Computed values

Within DFT-r2SCAN, Ti6Ge5 (Ibam) is found to have a r2SCAN resistivity of a square wire of width 8 nm at 300 K, including any spin-orbit correction of 101.8 μΩ cm, an electron transport relaxation time τtr at 300 K (Drude model, r2SCAN, incl. any SOC correction) of 6.7 fs, a r2SCAN Ziman electron-phonon resistivity at 77 K, SOC-corrected where applicable of 23.45 μΩ cm, an unscreened plasma frequency (r2SCAN, spin-orbit corrected where applicable) of 2.05 eV, a d ln ρe-ph/dT at T = 300 K (r2SCAN, SOC-corrected where applicable) of 0.373 % per K and an electrical resistivity anisotropy ratio (max/min) of 5.20.